## YAG (YAG), Li_Y center
DFT-r2SCAN results
d_min(Li–O), q = -1: 2.05 Å
Li displacement from the ideal lattice site, charge state -1: 0.51 Å

## rhombohedral lanthanum aluminate [#167], Li_i center
DD-RSH-CAM results
remark: this charge state isn't settled
d_min(Li–O), q = +1: 1.86 Å
d_min(Li–O), q = 0: 1.87 Å

## HfO2 [Pca21], Li on Hf's site
DFT-r2SCAN results
d_min(Li–O), q = +3: 1.96 Å
Li displacement from the ideal lattice site, charge state +3: 0.59 Å